Simulation summary

tetragonal C2MoSi (#115), V_{C}⁰, cell size N_atoms = 32
functional: DFT-PBEsol
DOS near EF (about ±0.4 eV): 0.596 states/eV per atom

Pt4S3Te5 (P3m1), Se substituting for Te (site 2 of 5), 1 in 20
functional: HSE03
DOS near EF (about ±0.4 eV): 0.278 states/eV per atom

rhombohedral As3CS3Sc8 (#166), P_{As}, 1-in-6 replacement
functional: HISS
DOS near EF (about ±0.4 eV): 0.392 states/eV per atom

monoclinic Al11Cu6GaIr6 (#8), dopants on mutually distant sites
functional: hybrid DFT (HSE06)
DOS near EF (about ±0.4 eV): 0.067 states/eV per atom

rhombohedral CS4Sc8 (#166), C_{i}⁰, cell size N_atoms = 26
functional: hybrid DFT (HSE06)
DOS near EF (about ±0.4 eV): 0.356 states/eV per atom

Zr6Al2P (P31m)
functional: rVV10
DOS near EF (about ±0.4 eV): 1.030 states/eV per atom

tetragonal ordered Ta0.75Nb0.25Ru (#123)
functional: SOGGA
DOS near EF (about ±0.4 eV): 0.826 states/eV per atom

orthorhombic Al2Ga8Zn (#65), Sn_{Al}, 1-in-6 replacement
functional: BEEF-vdW
DOS near EF (about ±0.4 eV): 0.378 states/eV per atom

tetragonal Al6Co5Rh (#123)
functional: DFT (LDA)
DOS near EF (about ±0.4 eV): 0.474 states/eV per atom

orthorhombic PtSi, Mo_{Pt}, 1-in-16 replacement
functional: DFT (r2SCAN)
DOS near EF (about ±0.4 eV): 0.236 states/eV per atom

monoclinic BiS2Sc4 (#11), Sn_{Bi}, 1-in-4 replacement
functional: hybrid DFT (HSE06)
DOS near EF (about ±0.4 eV): 0.415 states/eV per atom

tetragonal Nb3Ru4V (#123)
functional: r2SCAN+rVV10
DOS near EF (about ±0.4 eV): 0.859 states/eV per atom